Calculated properties

compound & case & method & remark & result \\
\hline
rutile TiO₂ with 1 Ti replaced by Sc and 1 by P in a supercell of 8 formula units & most stable of the configurations tested, unstressed, monoclinic Cm, axes as in ideal rutile with a ≤ b & r2SCAN+rVV10 & this method missed its lab check; the cell is polar, so this may be a frozen ferroelectric's response; undoped rutile TiO2 comes out much too soft & soft-mode frequency along the a axis 65 cm⁻¹; soft phonon frequency for polarization along b 65 cm⁻¹; polar soft-mode frequency ωSM along c 123 cm⁻¹; relative contribution of the soft mode to the lattice dielectric constant along a 0.45; Δε_soft/ε_ion along b 0.45; soft-mode fraction of the ionic dielectric constant along c 0.12 \\
low quartz (silicon(IV) oxide) & N atom occupying an O lattice site next to a Ga atom occupying a Si lattice site, charge 0, spin 1, about C1 symmetry, nucleus: O with 2 Si at 1.59 to 1.62 Å, 2.63 Å from the atom with the most spin & DFT-HSE06 & - & local p-channel spin population (PAW-sphere projection) 0.028 electrons \\
gaseous HfBr3 & name: hafnium tribromide & B2GP-PLYP-D3(BJ)//ωB97X-D3(BJ) & not checked against measurements & vertical ionization potential 7.73 eV; adiabatic ionisation potential (AIP) 7.51 eV; EA_vert 1.33 eV; adiabatic electron affinity (AEA) 1.36 eV; VDE of the anion 1.45 eV \\
amorphous hydrogenated silicon carbonitride (a-SiCN:H) containing 39 at.% hydrogen (Si₃₆N₂₂C₂₈H₅₄ model) & reaction Si-H + NH3 → Si-NH2 + H2 of one molecule with one Si-H bond, at one 1.49 Å bond picked as typical, with the attacked Si bonded to 1 H and 3 C, and the leaving H to 1 Si, with the molecule beside it, before it reacts & r2SCAN+rVV10 & the glass is a bond-switching model & Bader charge on the attacked Si atom 2.74 e; QTAIM charge of the leaving H atom -0.68 e; AIM charge on the nitrogen atom from the reactant molecule -1.19 e; Bader charge on the transferred H atom 0.38 e \\
H–N bond cleavage in adsorbed NH, leaving H* and N*, on IrAl(110) with mixed Al/Ir termination & - & rev-vdW-DF2 & not checked against measurements & energy change of the surface reaction, each species adsorbed on its own 0.40 eV \\
amorphous HfO2 with 6.7 OH per nm² & reaction AlMe3 → AlMe2* + Me* (AlMe3 = trimethylaluminium), 1.19 nm² cell, gas at 10 Pa & transition-state theory on r2SCAN+rVV10 & this method missed its lab check on sticking probabilities; one patch of a glass that a learned potential made; with estimated vibrations & base-10 logarithm of the Arrhenius A factor for reaction from the adsorbed precursor state in s⁻¹ at 250 °C 12.7; log10 of the rate constant from the adsorbed state in s⁻¹ at 250 °C 6.8 \\
B1 zirconium(III) nitride & Mo atom occupying a Zr lattice site & RPBE & not checked against measurements & isotropic elastic dipole (positive for lattice expansion) -5.8 eV \\
pristine aluminum (111) substrate & Cl atom (in ClMoO2; bonded to Mo) of the adsorbed product of the step MoO2Cl2 → MoO2Cl* + Cl*, coverage = 0.91/nm2 & PBEsol ΔSCF on r2SCAN+rVV10 geometries & its lab check passed, but had no case like this; not fully relaxed in its magnetic state; the product may have lower forms & Cl 2p3/2 XPS peak position on a Fermi-referenced binding-energy scale calibrated with one measured line 198.17 eV \\